Simulation summary

- TaW2 (space group Fmmm, no. 69): DFT-PBE longest distance from Ta to its first shell of neighbours 2.811 Å
- MoPAs (space group Cmc21, no. 36), uniaxially strained by +3.6% along [100]: DFT (LDA) density of states within about 0.2 eV of the Fermi level 0.221 states/eV per atom
- RuPd (space group P4/mmm): DFT-PBE formation energy 0.3 eV/atom
- MoSeTe (space group P21/m, no. 11), biaxially strained by -0.8% in the (001) plane: PBE+D3(BJ) longest distance from Mo to its first shell of neighbours 2.817 Å, strain normal to the (001) plane 1.180 %
- AuPd3Sn4 (space group C2/m, no. 12): DFT (r2SCAN) density of states within about 0.2 eV of the Fermi level 0.419 states/eV per atom
- WTaSe3Te (space group P3m1, no. 156), uniaxially strained by -0.8% along [11-20]: optB86b-vdW density of states within about 0.2 eV of the Fermi level 0.625 states/eV per atom
- ordered In0.75Ga0.25Se0.75S0.25, atomically thin sheet, +2.4% in-plane biaxial strain: HSE06@PBE electron affinity 4.2 eV
- AgIn (space group P3m1, no. 156), biaxially strained by +1.6% in the (0001) plane: DFT (r2SCAN) lattice constant a 3.271 Å, lattice constant c 18.40 Å, density 8.678 g/cm³, mean distance to the nearest neighbour 2.926 Å, shortest distance from In to its first shell of neighbours 2.944 Å, longest distance from In to its first shell of neighbours 3.271 Å
- ordered Zr0.5Ti0.5O2 (space group Pmn21, no. 31), biaxially strained by +2% in the (001) plane: DFT-PBE volume 19 Å³/atom
- ordered W0.5Mo0.5Se0.5Te1.5 (space group P3m1, no. 156), biaxially strained by -1.6% in the (0001) plane: rev-vdW-DF2 lattice constant a 3.422 Å, lattice constant c 13.92 Å, density 8.727 g/cm³, mean distance to the nearest neighbour 2.665 Å, shortest distance from Te to its first shell of neighbours 2.719 Å, longest distance from Te to its first shell of neighbours 2.722 Å
- AlSb, (001) plane strained biaxially by +3%, remaining dimensions unchanged: PW91 hole mass (harmonic mean over directions) 0.133 m_e; vs expt.: unstrained AlSb (zincblende, F-43m): hole mass = 0.4 m_e (300 K)
- SiC7 (space group P-43m, no. 215): DFT (LDA) computed smallest direct gap 2.818 eV
- TiTa3Mo4 (space group Cmm2, no. 35): LAK computed band gap 0.0 eV
- HfTiC2 (space group C2/m), +3.6% biaxial strain in the (100) plane: MS2 computed band gap 0.0 eV
- Rb2NaFeF6 (space group Fm-3m): MACE-MPA-0 (machine-learned potential) (remark: without LO-TO splitting) highest zone-center phonon frequency 449 cm-1
- Mo3Ag (space group P2/m, no. 10): DFT-PBEsol computed band gap 0.0 eV
- GaBAsSb (space group Pmm2, no. 25): PET-MAD-S 1.6 (machine-learned potential) bulk modulus 78 GPa
- As2Se3, atomically thin sheet, uniaxial strain εxx = -1.2%, x ∥ shortest lattice vector: DFT-PBEsol computed smallest direct gap 0.895 eV
- CuGaW2O8 (space group P2): r²SCAN+D3(BJ) computed smallest direct gap 0.708 eV
- Hg2CdTe3 (space group C2, no. 5), biaxially strained by -1.2% in the (001) plane: DFT-PBE energy relative to the unstrained cell 1.009 meV/atom, mean in-plane stress, positive in tension -0.350 GPa
- ordered Hf0.25Zr0.25Ti0.5Si (space group Pm, no. 6): DFT-PBEsol density of states within about 0.2 eV of the Fermi level 0.283 states/eV per atom
- MgZn5O6 (space group P31m, no. 157), biaxially strained by +1% in the (10-10) plane: DFT-PBEsol computed smallest direct gap 1.033 eV
- NiPdRh4S8 (space group F-43m, no. 216), biaxially strained by -1.2% in the (001) plane: PET-OMat-S (machine-learned potential) energy relative to the unstrained cell 2.021 meV/atom, mean in-plane stress, positive in tension -1.702 GPa
- Zr6CoAlSb (space group P-62m, no. 189): DFT-PBE (remark: doubtful: it includes the strain energy of another functional's geometry) formation energy -0.4 eV/atom
- In2Ga2N3As (space group Pmm2, no. 25), biaxially strained by +1.5% in the (100) plane: GFN1-xTB (tight binding) energy relative to the unstrained cell 3.388 meV/atom, mean in-plane stress, positive in tension 2.115 GPa
- NiCo3Si8 (space group Cmmm): DFT-PBE lattice constant a 7.584 Å, lattice constant b 10.75 Å, lattice constant c 3.796 Å, density 4.939 g/cm³, mean distance to the nearest neighbour 2.313 Å, shortest distance from Co to its first shell of neighbours 2.307 Å
- TiW (space group Cmmm), -1.5% uniaxial strain along [010]: PET-MAD-S 1.6 (machine-learned potential) lowest optical phonon at the zone centre (negative if imaginary) 140.1 cm⁻¹
- Hf2NbCN2 (space group Imm2): WC (remark: doubtful: it includes the strain energy of another functional's geometry) formation energy -1.4 eV/atom
- ordered Hg0.125Cd0.875S0.75Te0.25 (space group P3m1, no. 156): DFT-PBEsol lattice constant a 4.238 Å, lattice constant c 27.83 Å, density 5.506 g/cm³, mean distance to the nearest neighbour 2.560 Å, shortest distance from Cd to its first shell of neighbours 2.506 Å, longest distance from Cd to its first shell of neighbours 2.821 Å
- Al4N3P (space group Pm, no. 6), biaxially strained by +1% in the (001) plane: HSE06@PBE computed band gap 1.4 eV
- ordered In0.25Ga0.75Se0.25S0.75 (space group P3m1, no. 156): PBE+D3(BJ) bulk modulus 32 GPa
- Mo2NbCN2 (space group Pm, no. 6): MACE-MPA-0 (machine-learned potential) bulk modulus 243 GPa